{"formula": "rubidium tetrathiotungstate", "sg": "Pnma", "xc": "r2SCAN+rVV10 shifted to the HSE06 gap", "long-wavelength refractive index": 2.20, "high-frequency dielectric constant": 4.84, "optical constant n at 589 nm": 2.39, "static electronic birefringence": 0.024, "Δn at 589 nm": 0.047, "reciprocal dispersive power": 6.9}
{"formula": "RbInSnF₆", "sg": "P312", "xc": "r2SCAN", "m* of holes parallel to the (001) plane [m_e]": 3.7, "hole effective mass along the c axis [m_e]": 42}
{"formula": "Cd₂Cr₃O₈", "sg": "P1̄", "xc": "r2SCAN+U", "electron effective mass [m_e]": 4.60}
{"formula": "Co₂IO₆", "sg": "P2/m", "xc": "r2SCAN+U", "Co 3d electron count per atom (filled states)": 7.0, "VBM-referenced center of mass of the occupied Co 3d partial DOS [eV]": -3.46, "I 5p electron count per atom (filled states)": 1.4, "VBM-referenced center of mass of the occupied I 5p partial DOS [eV]": -6.89, "O 2p electron count per atom (filled states)": 5.0, "VBM-referenced center of mass of the occupied O 2p partial DOS [eV]": -3.28}